Simulation summary

FeSi-type RuSi, (001) facet, 7.1 Å film by r²SCAN+D3(BJ)-ATM => surface energy 2.58 J/m²
monoclinic Bi2Ni [No. 12], (001) facet, 21.8 Å film by DFT-PBE => mean distance to the nearest neighbour 2.685 Å, distance between the film's outermost nuclei 19.70 Å, shortest distance between two atoms 2.576 Å
monoclinic Ge5STe4 [No. 8], (010) facet, 4.1 Å film by HSE06@PBE => calculated band gap 0.85 eV
monoclinic GeSi2N4 [No. 6], Ge-site Al (Al(Ge)) (site 1 of 2), 1 in 4 by DFT-PBE (remark: doubtful: the moment doesn't fit the electron count, so bands are partly filled on this k-mesh) => calculated widest gap near the Fermi level 3.505 eV, calculated gap between filled and empty levels 0.000 eV
YSc2AlN4 [Pmmm], S substituting for N (next to 2 Al and 4 Sc), 1 in 16 by SevenNet-0 (machine-learned potential) => substitution energy 0.82 eV
PbSiGe2 [P3m1], (11-20) surface, 10.6 Å film by DFT-PBE => work function 4.18 eV
PbSi3O8 [C2], neutral F interstitial, 24-atom cell by DFT-HSE06 => calculated widest gap near the Fermi level 3.412 eV, calculated gap between filled and empty levels 2.743 eV, net spin moment of the cell 1 μB, largest spin moment on one atom 0.583 μB
TaSnS2Se2 [P2/m] by DFT-PBEsol => density of states within about 0.2 eV of the Fermi level 0.386 states/eV per atom
FeCoB [Fmmm], (110) surface, 3.6 Å film by DFT-PBEsol => net moment 1.11 μB per atom
2H-AlP, (10-10) facet, 10.0 Å film by HSE06@PBE => calculated band gap 2.58 eV [measured: bulk AlP (phase not stated): band gap 2.5 eV (indirect, at low temperature)]
tetragonal Hf3C2N [No. 139], neutral missing Hf atom (v(Hf)) (next to 5 C and 1 N), 30-atom cell, from the pure elements by PET-OMAD-S (machine-learned potential) => defect formation energy 7.26 eV
tetragonal ZnCa2P2 [No. 139] by DFT (LDA) => calculated gap between filled and empty levels 0.178 eV
rhombohedral GaIn3O6 [No. 146] by DFT (LDA) => calculated band gap 1.32 eV
stishovite (SiO2) [P42/mnm], (110) surface, 6.0 Å film by DFT-PBE => ionization potential 8.12 eV [measured: SiO2 (amorphous): ionisation energy 9.4 eV]
trigonal InAlGaP3 [No. 156], (11-20) facet, 7.9 Å film by PBEsol+D3(BJ) (remark: doubtful: it includes the strain energy of another functional's geometry) => surface energy 1.04 J/m²
tetragonal ZnAgTi2 [No. 123], (110) facet, 4.0 Å film by DFT (LDA) => net moment 0.42 μB per atom
Ga4AlP5 [Imm2], neutral Al-on-P antisite (next to 4 Ga), 30-atom cell, from the pure elements by RPBE (remark: doubtful: it includes the strain energy of another functional's geometry) => defect formation energy 3.24 eV
trigonal MnZnS2 [No. 156], Mn-site Cu (Cu(Mn)) (site 2 of 2), 25% Cu by DFT-PBE => calculated gap between filled and empty levels 0.000 eV
trigonal ScGe2SbSe5 [No. 156] by rev-vdW-DF2 => energy of formation -0.65 eV per atom
InSb, (110) film, about 9 Å thick, with P for the outermost Sb by DFT-PBEsol => ionization potential 4.87 eV
hexagonal MoHfN2 [No. 187], (11-20) facet, 4.5 Å film by DFT-PBEsol => density of states within about 0.2 eV of the Fermi level 0.588 states/eV per atom
Fe6Al2C [P4/mmm], Mo substituting for Fe (14-fold site), 1 in 24 by DFT-PBEsol => substitution energy 1.05 eV
cubic PbCdNa2 [No. 216], neutral Pb on the Cd site (Pb(Cd)), 32-atom cell, from the pure elements by DFT-PBE => defect formation energy 0.29 eV
Ba2CaWO6 [I4/m] by DFT-PBEsol => shear modulus (Hill average) 43.73 GPa, Young's modulus (Hill average) 117.3 GPa, elastic constant C11 199.2 GPa, elastic constant C12 84.58 GPa, elastic constant C13 75.85 GPa, elastic constant C33 239.0 GPa
Mo [Im-3m], neutral N interstitial, 32-atom cell, from the pure elements by MACE-MPA-0 (machine-learned potential) => defect formation energy 0.66 eV
orthorhombic PbI2 [No. 64], two-dimensional (2D) nanosheet, 4 layers by rSCAN => mean electron mass 0.26 electron masses
tetragonal PbZnCu2S4 [No. 82], (100) facet, 13.9 Å film by revPBE+D3(BJ) => work function 5.33 eV
trigonal W2SSe3 [No. 156], Se-site Te (Te(Se)) (site 2 of 3), 1 in 12 by r²SCAN+D3(BJ) => substitution energy 0.95 eV
rhombohedral Al2Ru4NbTi [No. 166] by DFT-PBEsol (remark: doubtful: it includes the strain energy of another functional's geometry) => energy of formation -0.69 eV per atom
monoclinic NbTa [No. 11], (100) facet, 11.2 Å film by DFT-PBEsol => mean distance to the nearest neighbour 2.720 Å, distance between the film's outermost nuclei 9.762 Å, shortest distance between two atoms 2.572 Å
orthorhombic Al6Pt2NiRu3 [No. 65], (010) facet, 19.2 Å film by DFT-PBEsol => surface energy 1.97 J/m²
rhombohedral Ti3Zr2N5 [No. 166], Zr-site Hf (Hf(Zr)), 1 in 8 by DFT-r2SCAN => density of states within about 0.4 eV of the Fermi level 0.373 states/eV per atom